Simulation summary

ScBiSb2Se6 (Cm), 2D form, 1 layer
functional: r2SCAN+rVV10
remark: doubtful
E_vac − E_VBM: 5.5 eV

(100)-oriented cuprous oxide surface (Cmcm), 7.4 Å film
functional: DFT (PBEsol)
E_vac − E_VBM: 5.3 eV
measured: Cu2O (Pn-3m): ionisation energy 5.15 eV (photoemission threshold)

(010)-oriented K2PbSeTe surface (P2_1/m), 9.0 Å film
functional: TASK
E_vac − E_VBM: 3.7 eV

(001)-oriented ordered Mg0.5Zn0.5S surface (Pnma), 20.6 Å film
functional: HISS
E_vac − E_VBM: 6.7 eV

(010)-oriented InAl2Sb3 surface (Cc), 20.0 Å film
functional: r2SCAN+D3(BJ)
E_vac − E_VBM: 4.9 eV

(100)-oriented Cd4AsSe2I surface (I-42m), 6.2 Å film
functional: DFT (PBEsol)
E_vac − E_VBM: 5.5 eV

(0001)-oriented magnesium orthovanadate surface (R-3m), 13.7 Å film
functional: HSEsol
E_vac − E_VBM: 7.9 eV

MgZrN2, film with its surfaces parallel to the (001) planes, about 11 Å thick ({11-20} on the underlying hexagonal axes)
functional: DFT (PBEsol)
E_vac − E_VBM: 3.7 eV